Simulation summary

Hf3ZrN4 (space group P63/mmc), (10-13) surface | r2SCAN meta-GGA | surface energy: 2.1 J/m²